Computed values

Task: estimate the optB86b-vdW result for BiAlO3 (space group Pnma).
Answer: heat of formation -2.27 eV/atom

Task: estimate the optB86b-vdW result for Ga2GeTe3 (space group R3m).
Answer: net magnetic moment μ 0.00 μ_B/atom

Q: What does r²SCAN+rVV10 give for trigonal Li1 Mn3 Te6 V2 (space group P-31m)?
A: The heat of formation is -0.63 eV/atom.

Q: What does r²SCAN give for trigonal Cu1 La1 S2(0001) surface (space group P3m1) (remark: may be polar)?
A: The γ_surf is 0.41 J/m².